1. Ag₃F₆Mg (P2₁/c), (001)-oriented surface, terminated by 2 F, with AgMg beneath, from the bulk band edges: HSE VBM depth below vacuum 7.27 eV
2. Cu₃Ga₃Se₈Si (P4̄), point defect Sn_Ga, at (x, y, z) = (0, 0.5, 0.74), Wyckoff 2g: r²SCAN with HSE06 band edges emission FWHM at 300 K for hole capture in charge state 0 0.28 eV
3. tetragonal double perovskite O₆Sr₂WZn, (100)-oriented surface, O-terminated, with O beneath, from the bulk band edges: HSE CBM depth below vacuum 2.79 eV
4. Ca2Sr2IrO6 (R-3c), random alloy: r²SCAN mixing energy 17.0 meV per atom, mixing enthalpy interaction parameter 0.187 eV per shared site, net spin moment m_s 0.09 Bohr magnetons per atom, density 5.95 g/cm^3, volume in excess of the Vegard's law prediction 0.4 %
5. AgSbTeO6 (P-31c), (10-12) surface, ending in 2 O over 2 O and SbTe, from the bulk band edges: HSE CBM depth below vacuum 5.81 eV
6. FePt2 (Cmcm), (010) surface, ending in Pt over Pt: r²SCAN work function φ 5.33 eV
7. O₄VY (Cmcm), point defect Hᵢ: r²SCAN with HSE06 band edges (1+/0) CTL above the VBM 3.60 eV, (1+/0) CTL below the CBM 1.27 eV
8. suredaite (PbS₃Sn), (001)-oriented surface, S-terminated, with Pb beneath, from the bulk band edges: HSE CBM depth below vacuum 4.21 eV
9. α-LaS₂, (100)-oriented surface, S-terminated, with La beneath: r²SCAN surface formation energy 0.59 J/m^2
10. α-Al₂O₃ (R3̄c), point defect Oᵢ: PBE0 metastable (0/1-) CTL above the VBM 5.07 eV, metastable (1-/2-) CTL above the VBM 4.22 eV
11. TiTaN (Pnma), (110) surface, ending in Ta over TiN: r²SCAN mean tensile surface stress (τ_11 + τ_22)/2 2.1 N/m
12. Ti₂Al₀.₇₅Ga₀.₂₅C (P6₃/mmc), random mixed crystal: r²SCAN formation enthalpy -0.80 eV per atom
13. F₅SrV (P2₁/c), (010)-oriented surface, terminated by half a plane of F, with F beneath: r²SCAN+U energy of occupied surface states above the valence band maximum 0.66 eV, mean tensile surface stress (τ_11 + τ_22)/2 0.8 N/m
14. α-quartz GeO₂, Al_Ge-F_O pair: HSE (1+/0) CTL above the VBM 0.57 eV, (1+/0) CTL below the CBM 4.90 eV
15. BaO₃Si (R3̄m), point defect Hᵢ: DD-RSH-CAM (1+/1-) CTL above the VBM 4.06 eV, (1+/1-) CTL below the CBM 2.82 eV
16. Ca₂FeGaO₅ (Pnma), (100)-oriented surface, terminated by 2 O, with O beneath: r²SCAN+U mean tensile surface stress (τ_11 + τ_22)/2 -1.8 N/m
17. L10 IrMn, (100)-oriented surface, terminated by half a plane of Mn, with Ir beneath: r²SCAN surface formation energy 2.90 J/m^2
18. O₈SrTi₄ (P1̄), (100)-oriented surface, terminated by 2 O, with SrTi₂ beneath, from the bulk band edges: r²SCAN+U CBM depth below vacuum 3.08 eV
19. MgN₂Sn (I4̄2d), point defect Mg_Sn: r²SCAN with HSE06 band edges (remark: further charges may be stable) (1-/2-) CTL above the VBM 1.41 eV, (1-/2-) CTL below the CBM 0.77 eV
20. CuIn3P2Te2 (P-4m2), self-trapped hole: r²SCAN+rVV10 (remark: no self-trapped carrier was found) E_ST 0.00 eV
21. stibnite (S₃Sb₂), point defect F_S, 4c site (0.38, 0.25, 0.56), most favorable growth conditions for this defect: r²SCAN+rVV10 with HSE06 band edges (remark: further charges may be stable) defect formation enthalpy with the Fermi energy at midgap 0.35 eV
22. F₆SnZn (R3̄), point defect O_F: HSE (1+/0) CTL above the VBM 1.01 eV, (1+/0) CTL below the CBM 5.35 eV, (0/1-) CTL above the VBM 4.05 eV, (0/1-) CTL below the CBM 2.31 eV
23. PtRb₂S₂ (Immm), (011)-oriented surface, Rb-terminated, with S beneath: r²SCAN+rVV10 surface formation energy 0.41 J/m^2
24. Cu₂KNbSe₄ (Ama2), point defect V_K, in the growth limit that most favours this defect: r²SCAN+rVV10 with HSE06 band edges defect formation enthalpy with the Fermi energy at midgap 0.26 eV